Cr2NiScO6 [R3] by MS-PBEl (remark: not the ground state; doubtful: it includes the strain energy of another functional's geometry) -> formation energy per atom -2.11 eV atom⁻¹
CsYMnCl6 [P-31m] by hybrid DFT (HSE06) -> mean atomic volume 33.4 Å^3/atom
ilmenite-type SnCaO3, under biaxial strain of -4.5% in the (0001) plane by DFT (r2SCAN) -> directionally averaged hole effective mass (harmonic mean) 2.363 m_0, mean in-plane stress σ∥ (positive = tensile) -14.88 GPa
Mg4WTe3O16 [C2], -3% biaxial strain in the (001) plane, other dimensions held by DFT (r2SCAN) -> calculated E_gap 3.20 eV
Hg5Se3Te2 [Imm2] by SevenNet-l3i5 (machine-learned potential) -> lowest optical phonon frequency at Γ (imaginary shown as negative) 17.69 cm^-1
Cu3WTi4 [P4/mmm], under biaxial strain of -4.5% in the (100) plane by DFT (PBEsol) -> magnetization M 0.14 Bohr magnetons per atom
Mo4GeC2As [P-6m2], on the lattice of Cr4GeC2As by DFT (r2SCAN) -> mean nearest-neighbor separation 2.194 angstrom, average nearest-neighbor distance at the 3-coordinate Mo site 2.073 angstrom
Bi2ScO4Cl [P4/mmm] by DFT (PBEsol) -> mean atomic volume 15.4 Å^3/atom
Zn2Cd3SSe4 [R3m] by DFT (PBEsol) -> electron effective mass m* 0.07 m_0
Pt2Ru2GeSi3 [Pm] by DFT (r2SCAN) -> mean atomic volume 14.5 Å^3/atom
ZrPbO3 [P4mm], fixed PbSnO3 cell by rSCAN -> directionally averaged hole effective mass (harmonic mean) 0.542 m_0
PdCuBa4Si6 [Fmm2] by DFT (r2SCAN) -> lowest optical phonon frequency at Γ (imaginary shown as negative) 69.66 cm^-1